DFT results

| crystal | symmetry | case | functional | remark | isotropic ²⁹Si hyperfine coupling a [MHz] | axial ²⁹Si hyperfine coupling b (A∥ = a + 2b) [MHz] |
|---|---|---|---|---|---|---|
| Si | - | S(Si)-N(i), charge 0, spin 1/2, about Cs symmetry, nucleus: Si with 1 S at 2.34 Å and 3 Si at 2.34 to 2.36 Å, with the most spin, mean of 2 alike | HSE | the cell is far too small for this state; the isotropic part lacks core polarization | -42.2 | -8.05 |
| 3C-SiC | F-43m, no. 216 | P(Si)-V(Si), 3C polytype, charge 0, spin 3/2, about Cs symmetry, nucleus: Si with 4 C at 1.84 to 1.90 Å, 1.84 Å from the atom with the most spin, mean of 2 alike | DD-PBE0 on HSE06 geometries | the isotropic part lacks core polarization | 9.07 | 0.15 |